Calculated properties

crystal & space group & case & theory & remark & result \\
\hline
aqueous oxidation of the Si-C bond in SiF$_3$-CH$_2$SiH$_3$, a cluster model of SiC or SiCO, by peracetic acid & - & pathway other than the lowest located, oxidation via two or more elementary steps, 3 additional waters treated explicitly, 1 molar etchant & LC-ωPBE-D3(BJ)/SMD//B3LYP-D4 & this method missed its lab check & Gibbs free energy of activation ΔG‡ at 25 °C for the greatest climb from the reactants or any previously reached minimum 152.7 kJ mol⁻¹ \\
amorphous oxide with a metal composition of In:Ga:Zn = 3:2:1 & - & O atom (bonded to 2 In, 1 Ga and 1 Zn; to 1 In, 1 Ga and 2 Zn without the defect; 3.52 Å from the defect) at interstitial H (charge -1; as a hydroxyl; nearest metals Ga at 2.4 Å, In at 2.8 Å, Zn at 2.9 Å, Zn at 3.0 Å and Ga at 3.6 Å) & HSE06 on r2SCAN geometries & such values missed their lab check; a learned potential made the glass; it may ionize in a larger cell; metals trap two of the electrons, and in HSE06 such forms are almost never as stable as charge +1; includes a lasting rearrangement of the glass & electric quadrupole coupling constant C_Q of the O-17 nucleus 1.15 MHz \\
W_i in a-C:H with 36 at.% H & - & mean of per-cell minimum-energy sites & r2SCAN+rVV10 on r2SCAN geometries & not checked against measurements; the glass is a bond-switching model; an electronic state is unsure; inside a band & (+2/+1) thermodynamic transition level above the valence band edge -1.13 eV \\
amorphous Ga2O3 & - & O atom (bonded to 3 Ga; 3.78 Å from the defect) at interstitial H (charge +1; as a hydroxyl; nearest metals Ga at 2.3 Å, Ga at 2.6 Å, Ga at 2.7 Å, Ga at 2.7 Å and Ga at 2.9 Å) & HSE06 on r2SCAN geometries & such values missed their lab check; a learned potential made the glass & electric quadrupole coupling constant C_Q of the O-17 nucleus 3.54 MHz \\
clean (110) face of InSb & - & neutral Te atom on Sb's site, 1.80 nm² supercell & RPBE//r2SCAN+rVV10 & r2SCAN+rVV10 missed its lab check; may include the trapping of the dopant's carrier & E$_{seg}$ (layer 6 → top layer), negative if favorable -0.33 eV; E$_{seg}$ (layer 6 → layer 2), negative if favorable -0.05 eV; 6th-to-3rd-layer segregation energy, negative when segregation is favoured 0.05 eV; E$_{seg}$(6→4), negative = favourable 0.03 eV \\
rutile TiO$_2$ & P4$_2$/mnm & Pd incorporated on the Ti sublattice, charge -2, spin 1, about D2h symmetry, nucleus: Ti with 6 O at 1.86 to 2.01 Å, 2.93 Å from the atom with the most spin, mean of 2 alike & HSE & - & Voronoi spin population of the atom -0.003 electrons; atomic d spin population ρ$_d$ (PAW sphere) -0.003 electrons \\
otherwise bare GaAs(110) & - & reaction Al(CH3)2* → AlCH3* + CH3* (decomposition of an adsorbed fragment; the group's CH3 moves to a surface Ga atom that is bonded to its site, and its Al atom bonds to a surface As atom that is two bonds from its site) at two bonded surface atoms (Ga-CH3 and As-Al(CH3)2), 1.35 nm² supercell & transition-state theory on ωB97M-V//r2SCAN+rVV10 & r2SCAN+rVV10 missed its lab check on barriers; the surface rearranged as it relaxed & log k (base 10, s⁻¹) relative to the beginning of the reaction pathway, T = 400 °C 8.1; log k (base 10, s⁻¹) relative to the beginning of the reaction pathway, T = 550 °C 8.9; log k (base 10, s⁻¹) relative to the beginning of the reaction pathway, T = 700 °C 9.4 \\
cubic Al1 Mo3 & Pm$\bar{3}$n & Au diffusion via vacancies, Mo-site substitutional–vacancy pair, vacancy also on the Mo site & optB86b-vdW on r2SCAN geometries & the same calculation in r2SCAN missed its lab check; an upper bound & extrinsic diffusion activation energy (fixed vacancy concentration) 2.13 eV \\
hydroxylated α-Al2O3(1-102), with 4.1 terminal OH and 4.1 bridging OH per nm² & - & S atom (in C2H5S; bonded to C, and to Al of the surface; accepting 2 H bonds from O) of reacted EtSH (split into C2H5S (on Al) and H (on O)), coverage 0.82 per nm² & HSE06 ΔSCF on r2SCAN+rVV10 geometries & not checked against measurements; other products may be lower & S 2p3/2 BE shift from S bonded to H and C in ethyl mercaptan vapor -2.39 eV \\
0.5 ML O(3-fold hollow)/W(110)-(2×1) & - & Si atom (in SiH3; bonded to 3 H, and to 3 W of the surface) of the adsorbed product of the step SiH3(NiPr2) → SiH3* + NiPr2*, surface concentration Γ = 0.88 nm⁻² & r2SCAN ΔSCF on r2SCAN+rVV10 geometries & its lab check passed, but had no case like this; the product may have lower forms & binding energy of the Si 2p3/2 photoemission line (zero at the Fermi level, calibrated using one measured line) 99.41 eV \\
β-Si$_3$N$_4$(0001) slab terminated by 6.0 NH$_2$ and 6.0 NH per square nanometer of surface & - & Ta atom (in C12H29N3Ta; bonded to 3 N, and to N of the surface) of the adsorbed product of the step N-H* + Ta(NtBu)(NEt2)3 → N-Ta(NtBu)(NEt2)2* + HNEt2, surface concentration Γ = 0.67 nm⁻² & HSE06 ΔSCF on r2SCAN+rVV10 geometries & not checked against measurements; the product may have lower forms; less sure for a transition metal in a compound & core-level Ta 4f7/2 binding-energy shift (relative to Ta bonded to 4 N in gaseous Ta(NtBu)(NEt2)3) -0.56 eV \\
a bilayer of GaSe-type Ga2SSe (S-Ga-Ga-Se from the bottom) on H-MoTe2 in AbA CbbC stacking & - & sites lettered from the bottom, anions in capitals, strained to a common lattice & HSE06-D3(BJ) on r2SCAN+rVV10 geometries & not checked against measurements & potential step (top vacuum minus bottom vacuum) 254.8 mV \\
thermal atomic layer deposition of Ru on Ru(0001) from Ru(CH$_2$CHCHCH$_2$)(CO)$_3$ and HCOOH, with Ru(CH$_2$CHCHCH$_2$)(CO)$_3$ dosed first & - & doses: 10 Pa for 2 s then 100 Pa for 10 s, with 5 s purges & a mean-field microkinetic model on r2SCAN+rVV10//rev-vdW-DF2 (worse than guessing on published processes) & this model missed its lab check; the precursor already loosens a ligand as it lands; the model has no sink for the precursor's carbon, so any that stays limits growth; no growth of Ru, with solid C favoured; that may be false, as this functional puts deposition too far uphill & net Ru growth per cycle at 300 °C 0.066 atoms/nm² \\
AlH$_2$(acac) on RuAl(110) terminated by both Al and Ru & - & acac: acetylacetonate & detailed balance with unit sticking on optB88-vdW//rev-vdW-DF2 & the same calculation in rev-vdW-DF2 missed its lab check on binding energies & log₁₀ of the desorption rate coefficient in s⁻¹ at 200 °C -20.4; log₁₀ of the desorption rate coefficient in s⁻¹ at 300 °C -13.7; log₁₀ of the desorption rate coefficient in s⁻¹ at 400 °C -9.1 \\
indium gallium oxide (amorphous, 1 In per 1 Ga) & - & In atom (bonded to 5 O at 2.06 to 2.24 Å), sample 5, generated by quenching, no defect introduced & r2SCAN with semicore states & such values missed their lab check, which had only other elements; a learned potential made the glass & ¹¹⁵In NQCC (C_Q) 261 MHz \\
one F atom replacing one O atom in amorphous In-Ga-Zn oxide (In:Ga:Zn atomic ratio 1:2:1) & - & O site with Ga, Zn and In neighbors at 1.84, 1.92 and 2.10 Å in the pristine host, Fermi level at the CBM, relative to ½F$_2$ and ½O$_2$ & r²SCAN & a learned potential made the glass; not checked against measurements; one site in one model; includes a lasting rearrangement of the glass & charged-state formation energy (q = +1) -0.97 eV \\